compound & space group & method & result \\
\hline
Sr3Al2N4 & Pnna & r²SCAN & formation energy -1.21 eV per atom \\
NaCs₂SbSe₄ & No. 121 & r²SCAN+rVV10 & formation energy -1.00 eV per atom \\
Au₂CuMg & No. 225 & r²SCAN & width of the hyperbolic range of photon energy 0.00 eV; chroma C* 7; lightness L* 87; redness a* 7; yellowness b* 2; least plasma energy over polarisations 8.72 eV \\
MnSiP & No. 64 & r²SCAN & formation energy -0.23 eV per atom \\
Rh₆YB₄ & No. 187 & r²SCAN & volume 11.9 Å³ per atom \\
MgNaN & No. 187 & HSE & theoretical least direct gap 0.67 eV \\
Ba4HgSn6 & P-6m2 & r²SCAN+rVV10, from the Fermi surface & mean plasma frequency 1.65 eV \\
SnLa₃C & No. 221 & isotropic Eliashberg theory in r²SCAN & superconducting temperature by isotropic Eliashberg theory 4.4 K \\